{"formula": "Sn on Ga's site with added F near the interface of amorphous SiO₂ on amorphous InGaZnO₄ (model 2)", "case": "z = 3.9 Å into amorphous InGaZnO₄, with z = 0 at interface 1", "xc": "HISS", "remark": "one site in one model; not checked against measurements", "F binding energy with EF at the valence band edge of a-InGaZnO₄ (free-atom reference, positive = bound) [eV]": 0.12, "fluorine binding energy (positive when bound, relative to the free atom) for a midgap Fermi level in amorphous InGaZnO₄ [eV]": 1.89, "detachment energy of fluorine as a free atom when the Fermi level lies at the conduction band edge of amorphous InGaZnO₄ [eV]": 3.67}
{"formula": "aluminum substituting for gallium together with added fluorine near the amorphous Al₂O₃/amorphous InGaZnO₄ interface", "case": "z = 2.2 Å into amorphous InGaZnO₄, with z = 0 at interface 1", "xc": "HISS", "remark": "one site in one model; includes a wider rearrangement of the stack; an unsure charge correction; not checked against measurements", "fluorine binding energy (positive when bound, relative to the free atom) for a midgap Fermi level in amorphous InGaZnO₄ [eV]": 2.22}